Task: estimate the GGA-PBEsol result for CoNiAs [Pnma].
Answer: density of states N(E) averaged over approximately EF ± 0.4 eV 0.633 states/eV per atom

Task: estimate the GGA-PBEsol result for a neutral La antisite on the Pt site (next to 2 Zn) in La3Pt4Zn4 [#12] (33-atom cell).
Answer: density of states N(E) averaged over approximately EF ± 0.4 eV 0.583 states/eV per atom

Q: What does DFT-LDA give for the (001) surface of CeTeCl [P4/nmm] (8.1 Å film)?
A: The magnetization M is 0.3 Bohr magnetons per atom.

Task: estimate the HSE result for a thin (10-10)-oriented layer of Cs2LaAgI6 (about 7 Å thick, with Cl for the outermost I).
Answer: computed E_gap 3.8 eV

Task: estimate the HSE result for Hf substituting for Zr in ZrTiMo2Si4 [Pmm2] (1 in 4).
Answer: density of states N(E) averaged over approximately EF ± 0.4 eV 0.394 states/eV per atom

Q: What does r²SCAN give for vanadium on the Ti site (next to 4 Al and 8 Ti) in Ti5Zn2Al [#139] (1 in 20)?
A: The density of states N(E) averaged over approximately EF ± 0.4 eV is 0.969 states/eV per atom.

Q: What does GGA-PBEsol give for Y3Ru2Au [#123]?
A: The enthalpy of formation is -0.5 eV atom⁻¹.

Q: What does GGA-PBEsol give for Hg4ZnSe2Te3 (100) [#44] (4.4 Å film)?
A: The computed minimum vertical band gap is 0.975 eV.

Task: estimate the r²SCAN result for Zr4C3 [#65].
Answer: unit-cell edge length a 6.695 Å, cell length b 9.369 Å, cell parameter along the c axis 3.335 Å, mass density 6.364 g/cc, mean NN distance 2.310 Å and average distance from C to its 6 nearest neighbors 2.338 Å

Q: What does r²SCAN give for S on the Br site (3-fold site) in NaIBr3 [#2] (1 in 18)?
A: The total spin magnetic moment of the cell is 1 μB and the largest atomic spin magnetic moment is 0.337 μB.

Task: estimate the r2SCAN+SOC result for SrZn2 (10-11) [#191] (14.2 Å film).
Answer: density of states N(E) averaged over approximately EF ± 0.2 eV 0.799 states/eV per atom

Q: What does HISS give for ScNbSi (100) [#139] (5.7 Å film)?
A: The work function φ is 3.9 eV.

Task: estimate the optB88-vdW result for Au substituting for Mo in Mo3Te4 [R-3] (1 in 12) (remark: doubtful: it includes the strain energy of another functional's geometry).
Answer: substitution energy 1.0 eV

Task: estimate the PET-OMAD-S (machine-learned potential) result for RhZn2Ga (010) [#11] (4.1 Å film).
Answer: surface formation energy 1.3 J m-2

Q: What does MACE-MPA-0 (machine-learned potential) give for Ni on the Ag site in AgCu2PS4 [#31] (1 in 4)?
A: The substitution energy is 0.3 eV.

Q: What does r2SCAN+rVV10 give for Au on the Co site in Ti2Mn2IrCoGe2 [#115] (1 in 4) (remark: doubtful: the run may have ended in a false, metastable or unconverged electronic or spin state)?
A: The density of states N(E) averaged over approximately EF ± 0.4 eV is 0.448 states/eV per atom, the degree of spin polarisation around EF is 4.31 %, the total spin magnetic moment of the cell is 8.215 μB and the largest atomic spin magnetic moment is 2.943 μB.

Q: What does rev-vdW-DF2 give for NbMo2ReS8 [#25]?
A: The density of states N(E) averaged over approximately EF ± 0.4 eV is 0.389 states/eV per atom.

Task: estimate the r²SCAN result for a thin (100)-oriented layer of Ca2Au2Zn (about 11 Å thick (on the ordered crystal's own axes), with Y for the outermost Ca).
Answer: work function φ 3.1 eV

Q: What does HSE give for InGa2Al2Sb5 (010) [#8] (4.4 Å film)?
A: The mean NN distance is 2.633 Å, the separation of the film's two opposite outermost atomic planes is 2.961 Å and the shortest interatomic distance is 2.607 Å.

Task: estimate the r²SCAN result for Ti3Zn2N (001) [#213] (10.1 Å film).
Answer: surface formation energy 2.3 J m-2

Q: What does PET-OMat-S (machine-learned potential) give for Ag5Cu2 [R-3m]?
A: The elastic modulus C44 is 22.30 GPa, the Voigt-Reuss-Hill Poisson ratio ν_VRH is 0.377, the longitudinal wave velocity of the polycrystalline aggregate is 3.670 km/s, the polycrystalline shear wave velocity is 1.629 km/s and the Debye temperature (elastic) is 216.2 K.

Task: estimate the r²SCAN result for a neutral Sb antisite on the Al site (site 3 of 3) in In2Al3As3Sb2 [#44] (50-atom cell).
Answer: average outward movement of the atoms coordinating the defect site 0.272 Å and largest displacement magnitude among host-lattice atoms 0.416 Å

Q: What does DFT-LDA give for NaH (001) [#225] (9.6 Å film)?
A: The E_vac − E_CBM is 1.2 eV.

Q: What does r²SCAN give for a neutral V-on-Si antisite (6-fold site) in TaVSi [P-62m] (27-atom cell)?
A: The density of states N(E) averaged over approximately EF ± 0.4 eV is 0.521 states/eV per atom, the degree of spin polarisation around EF is -4.89 %, the total spin magnetic moment of the cell is 8.339 μB and the largest atomic spin magnetic moment is 1.138 μB.